crystal & space group & case & functional & remark & result \\
\hline
Ta-Nb-Ir compound Ta2NbIr & P42/mmc, #131 & - & HISS & - & density of states within about 0.4 eV of the Fermi level 0.362 states/eV per atom \\
PdTeI & P42/mmc, #131 & (001) face, 11.2 Å film & WC & - & density of states within about 0.2 eV of the Fermi level 0.276 states/eV per atom \\
Ir-In compound IrIn2 & I4/mcm, #140 & (101) face, 10.7 Å film & mBEEF & - & work function 4.52 eV \\
Y2IrSi (yttrium iridium silicide) & C2, #5 & silver replacing iridium (Ag_Ir), 1 in 7 & r2SCAN+SOC & - & density of states within about 0.4 eV of the Fermi level 0.706 states/eV per atom \\
MgGeAsP & I212121 & - & HSE06 & - & shear modulus (Hill average) 32.69 GPa; Young's modulus (Hill average) 84.30 GPa; Poisson's ratio (Hill average) 0.289; longitudinal speed of sound in a polycrystal 5.514 km/s; transverse speed of sound in a polycrystal 3.002 km/s; elastic Debye temperature 349.5 K \\
CsCl-type YbIn & - & - & SG4 & - & density of states within about 0.4 eV of the Fermi level 0.478 states/eV per atom \\
Pt-Au compound PtAu & Cmmm, #65 & (100) face, 9.7 Å film & r2SCAN+SOC & - & surface energy 1.91 J/m2 \\
Ni-Au-Sn compound NiAuSn2 & Pmmn, #59 & - & HSE06 & doubtful: it includes the strain energy of another functional's geometry & energy of formation -0.15 eV/atom \\